DFT results

| Crystal | Symmetry | Method | Result |
|---|---|---|---|
| Na2PdC2 | P-3m1 | r²SCAN | explicit (electron-phonon) part of the temperature derivative of the energy gap at 300 K -0.28 meV/K; band gap ZPR at fixed lattice parameters -88 meV; explicit electron-phonon contribution to the Eg shift at 300 K (zero-point plus thermal) -144 meV |
| hafnium zirconate | P2_1 | r²SCAN | explicit (electron-phonon) part of the temperature derivative of the energy gap at 300 K -0.70 meV/K; band gap ZPR at fixed lattice parameters -528 meV; explicit electron-phonon contribution to the Eg shift at 300 K (zero-point plus thermal) -635 meV |
| CdGaSbTe | R3m | r²SCAN | temperature coefficient of the band gap at 300 K -0.23 meV/K; zero-point motion correction to the bandgap -34 meV; band-gap renormalisation ΔEg at T = 300 K -81 meV; thermal shift of the energy gap on going from 0 to 300 K -47 meV; ⟨ε∞⟩ 12.20 |
| wurtz-stannite Ag2CdGeS4 | - | r²SCAN | temperature coefficient of the band gap at 300 K -0.22 meV/K; zero-point motion correction to the bandgap -93 meV; band-gap renormalisation ΔEg at T = 300 K -121 meV; thermal shift of the energy gap on going from 0 to 300 K -28 meV; ⟨ε∞⟩ 6.30 |
| Mg2(BO3)F | Pnma | r²SCAN | dE_g/dT due to thermal expansion at 300 K -0.16 meV/K; implicit (lattice dilation) part of the zero-point bandgap correction -67 meV; band gap shift at 300 K due to zero-point and thermal lattice expansion -90 meV |
| OI-hafnium(IV) oxide | - | r²SCAN | dE_g/dT due to thermal expansion at 300 K -0.09 meV/K; implicit (lattice dilation) part of the zero-point bandgap correction -29 meV; band gap shift at 300 K due to zero-point and thermal lattice expansion -43 meV |
| InAlN2 | Pna2_1 | r²SCAN | temperature coefficient of the band gap at 300 K -0.39 meV/K; zero-point motion correction to the bandgap -243 meV; band-gap renormalisation ΔEg at T = 300 K -304 meV; thermal shift of the energy gap on going from 0 to 300 K -61 meV; ⟨ε∞⟩ 5.50 |
| Mg2C3 | Pnnm | r²SCAN | explicit (electron-phonon) part of the temperature derivative of the energy gap at 300 K -0.39 meV/K; band gap ZPR at fixed lattice parameters -288 meV; explicit electron-phonon contribution to the Eg shift at 300 K (zero-point plus thermal) -346 meV |
| zinc-blende GaSb | F-43m | r²SCAN | explicit (electron-phonon) part of the temperature derivative of the energy gap at 300 K -0.19 meV/K; band gap ZPR at fixed lattice parameters -19 meV; explicit electron-phonon contribution to the Eg shift at 300 K (zero-point plus thermal) -63 meV |
| Pt4SeS3 | P-4m2 | r²SCAN | explicit (electron-phonon) part of the temperature derivative of the energy gap at 300 K -0.19 meV/K; band gap ZPR at fixed lattice parameters -25 meV; explicit electron-phonon contribution to the Eg shift at 300 K (zero-point plus thermal) -68 meV |
| Cu2HgSiS4 | Pmn21 | r²SCAN | explicit (electron-phonon) part of the temperature derivative of the energy gap at 300 K -0.12 meV/K; band gap ZPR at fixed lattice parameters -61 meV; explicit electron-phonon contribution to the Eg shift at 300 K (zero-point plus thermal) -79 meV |
| chalcopyrite AgGaSe2 | I-42d | r²SCAN | dE_g/dT due to thermal expansion at 300 K -0.07 meV/K; implicit (lattice dilation) part of the zero-point bandgap correction -13 meV; band gap shift at 300 K due to zero-point and thermal lattice expansion -25 meV |
| Cu2BeSnS4 | I-42m | r²SCAN | dE_g/dT due to thermal expansion at 300 K -0.04 meV/K; implicit (lattice dilation) part of the zero-point bandgap correction -17 meV; band gap shift at 300 K due to zero-point and thermal lattice expansion -21 meV |
| Ga7BN8 | Cm | r²SCAN | explicit (electron-phonon) part of the temperature derivative of the energy gap at 300 K -0.30 meV/K; band gap ZPR at fixed lattice parameters -223 meV; explicit electron-phonon contribution to the Eg shift at 300 K (zero-point plus thermal) -269 meV |
| Mg2PN3 | Cmc21 | r²SCAN | explicit (electron-phonon) part of the temperature derivative of the energy gap at 300 K -0.52 meV/K; band gap ZPR at fixed lattice parameters -410 meV; explicit electron-phonon contribution to the Eg shift at 300 K (zero-point plus thermal) -491 meV |
| MgHfO3 | R3c | r²SCAN | temperature coefficient of the band gap at 300 K -1.05 meV/K; zero-point motion correction to the bandgap -659 meV; band-gap renormalisation ΔEg at T = 300 K -826 meV; thermal shift of the energy gap on going from 0 to 300 K -167 meV; ⟨ε∞⟩ 3.80 |
| LaYV2O8 | I-4m2 | r²SCAN | explicit (electron-phonon) part of the temperature derivative of the energy gap at 300 K -0.55 meV/K; band gap ZPR at fixed lattice parameters -441 meV; explicit electron-phonon contribution to the Eg shift at 300 K (zero-point plus thermal) -531 meV |
| CuPt-ordered GaAlAs2 | - | r²SCAN | temperature coefficient of the band gap at 300 K -0.42 meV/K; zero-point motion correction to the bandgap -76 meV; band-gap renormalisation ΔEg at T = 300 K -159 meV; thermal shift of the energy gap on going from 0 to 300 K -83 meV; ⟨ε∞⟩ 9.80 |
| cubic zinc thioindate | - | r²SCAN | explicit (electron-phonon) part of the temperature derivative of the energy gap at 300 K -0.45 meV/K; band gap ZPR at fixed lattice parameters -133 meV; explicit electron-phonon contribution to the Eg shift at 300 K (zero-point plus thermal) -222 meV |
| Ag2Al2Te3Se | C2 | r²SCAN | explicit (electron-phonon) part of the temperature derivative of the energy gap at 300 K -0.20 meV/K; band gap ZPR at fixed lattice parameters -45 meV; explicit electron-phonon contribution to the Eg shift at 300 K (zero-point plus thermal) -83 meV |
| orthorhombic perovskite strontium hafnium oxide | Pnma | r²SCAN | explicit (electron-phonon) part of the temperature derivative of the energy gap at 300 K -0.56 meV/K; band gap ZPR at fixed lattice parameters -628 meV; explicit electron-phonon contribution to the Eg shift at 300 K (zero-point plus thermal) -719 meV |
| arsenopyrite-type FeAsTe | - | r²SCAN | dE_g/dT due to thermal expansion at 300 K -0.04 meV/K; implicit (lattice dilation) part of the zero-point bandgap correction -7 meV; band gap shift at 300 K due to zero-point and thermal lattice expansion -15 meV |
| AgInSnS4 | Imma | r²SCAN | explicit (electron-phonon) part of the temperature derivative of the energy gap at 300 K -0.36 meV/K; band gap ZPR at fixed lattice parameters -94 meV; explicit electron-phonon contribution to the Eg shift at 300 K (zero-point plus thermal) -162 meV |
| GaAlSb2 | I-42d | r²SCAN | explicit (electron-phonon) part of the temperature derivative of the energy gap at 300 K -0.32 meV/K; band gap ZPR at fixed lattice parameters -36 meV; explicit electron-phonon contribution to the Eg shift at 300 K (zero-point plus thermal) -109 meV |